Simulation summary

Crystal & Space group & Method & Density [g/cc] & Energy relative to competing phases [meV atom⁻¹] & Cohesive energy (E$_{coh}$) [eV atom⁻¹] & expt. \\
\hline
aluminium sulphide & Imm2 & r2SCAN+rVV10 & 2.33 & 24 & 4.58 & Al2S3 (P61): cohesive energy 4.59 eV per atom (heats of formation); Al2S3 (wurtzite): density 2550 kg/m³ \\